DFT results

Crystal, Case, Functional, Remark, Result
"CH3-precovered (6.5 nm⁻²), Al-terminated RuAl(100) with adsorbed RuO4", 1.07 nm² of surface per periodic cell, rev-vdW-DF2, "this method missed its lab check on clean surfaces; the surface itself rearranges; the layer rearranges into a higher form than its reference, and a lower one may exist", adsorption energy (negative if bound) -6.15 eV; change in adsorption energy from the clean surface (positive if weaker) 1.72 eV
gas-phase reaction TiCp2Cl2 + H2O → TiCpCl2(OH) + CpH, -, PBE0-D3(BJ), not checked against measurements, reaction enthalpy at 298 K -1.3 kJ/mol; reaction entropy at 298 K and 1 bar 58 J/(mol K)